DFT results

hexagonal lanthana, O(i)-Si(La) complex, charge +2, spin 1/2, about Cs symmetry, nucleus: La with 8 O at 2.31 to 3.20 Å, 2.59 Å from the atom with the most spin, mean of 2 alike
functional: r²SCAN on HSE06 geometries
remark: the isotropic part lacks core polarization
isotropic hyperfine constant a_iso of ¹³⁹La: -5.86 MHz
anisotropic ¹³⁹La hyperfine coupling constant b (A∥ = a + 2b): 3.14 MHz